Br4F6Ru (P2_1/c) by r²SCAN+rVV10 -> field gradient Vzz (Ru) -4.58 ×10²¹ V/m², field gradient's asymmetry (Ru) 0.45, quadrupole coupling size (Ru) 50.9 MHz, highest NQR line (Ru) 14.7 MHz